First-principles data

r²SCAN run on OsPbF₆ (P-1) finished: mean net atomic charge of Pb from Bader analysis = 1.68 e, mean net atomic charge of Os from Bader analysis = 2.36 e, mean net atomic charge of F from Bader analysis = -0.67 e
r²SCAN run on Ca₆Sr₂P (Fm-3m) finished: mean net atomic charge of Sr from Bader analysis = 0.76 e, mean net atomic charge of P from Bader analysis = -2.39 e
r²SCAN run on AgPd₆Sc₅ (Immm) finished: mean net atomic charge of Sc from Bader analysis = 1.61 e, mean net atomic charge of Pd from Bader analysis = -1.30 e, mean net atomic charge of Ag from Bader analysis = -0.29 e
r²SCAN run on RhGe₄P₄ (P1) finished: mean net atomic charge of Rh from Bader analysis = -0.20 e, mean net atomic charge of Ge from Bader analysis = 0.59 e, mean net atomic charge of P from Bader analysis = -0.54 e
r²SCAN run on Y3Co2Zn9 (Immm) finished: mean net atomic charge of Y from Bader analysis = 1.65 e, mean net atomic charge of Co from Bader analysis = -0.34 e, mean net atomic charge of Zn from Bader analysis = -0.47 e
r²SCAN run on RhBi₂S₄ (C2/m) finished: mean net atomic charge of Bi from Bader analysis = 1.27 e, mean net atomic charge of Rh from Bader analysis = 0.53 e, mean net atomic charge of S from Bader analysis = -0.77 e
r2SCAN+U run on LiNi(SO4)2 (P1) finished: mean net atomic charge of Li from Bader analysis = 0.92 e, mean net atomic charge of Ni from Bader analysis = 1.54 e, mean net atomic charge of S from Bader analysis = 4.10 e, mean net atomic charge of O from Bader analysis = -1.33 e
r²SCAN run on AuSc6Se5 (C2/m) finished: mean net atomic charge of Au from Bader analysis = -2.26 e, mean net atomic charge of Sc from Bader analysis = 1.62 e, mean net atomic charge of Se from Bader analysis = -1.50 e
r²SCAN run on La3Ag3Au (Imm2) finished: mean net atomic charge of La from Bader analysis = 1.33 e, mean net atomic charge of Ag from Bader analysis = -0.94 e, mean net atomic charge of Au from Bader analysis = -1.19 e
r²SCAN run on AlGa₂Nb (I4/mmm) finished: mean net atomic charge of Nb from Bader analysis = 0.11 e, mean net atomic charge of Ga from Bader analysis = -0.42 e, mean net atomic charge of Al from Bader analysis = 0.73 e
r²SCAN run on ScZnCaNaSi₄O₁₂ (C2) finished: mean net atomic charge of Na from Bader analysis = 0.89 e, mean net atomic charge of Ca from Bader analysis = 1.64 e, mean net atomic charge of Zn from Bader analysis = 1.42 e, mean net atomic charge of Sc from Bader analysis = 2.16 e, mean net atomic charge of Si from Bader analysis = 3.32 e, mean net atomic charge of O from Bader analysis = -1.62 e
r²SCAN run on Al₂RhMgBa (P4/mmm) finished: mean net atomic charge of Ba from Bader analysis = 0.95 e, mean net atomic charge of Mg from Bader analysis = 1.34 e, mean net atomic charge of Rh from Bader analysis = -4.35 e, mean net atomic charge of Al from Bader analysis = 1.03 e
r²SCAN run on Ga₃InSc₅ (P6₃/mcm) finished: mean net atomic charge of Sc from Bader analysis = 1.34 e, mean net atomic charge of In from Bader analysis = -0.76 e, mean net atomic charge of Ga from Bader analysis = -1.99 e
r²SCAN run on Ga₂La₅Ge₅ (C2/m) finished: mean net atomic charge of La from Bader analysis = 1.39 e, mean net atomic charge of Ga from Bader analysis = -0.47 e, mean net atomic charge of Ge from Bader analysis = -1.20 e
r²SCAN run on Nb4Ga2CN (P-3m1) finished: mean net atomic charge of Nb from Bader analysis = 1.19 e, mean net atomic charge of Ga from Bader analysis = -0.61 e, mean net atomic charge of C from Bader analysis = -1.83 e, mean net atomic charge of N from Bader analysis = -1.71 e
r²SCAN run on Zn₄Ag₅ (I4/mmm) finished: mean net atomic charge of Ag from Bader analysis = -0.20 e, mean net atomic charge of Zn from Bader analysis = 0.25 e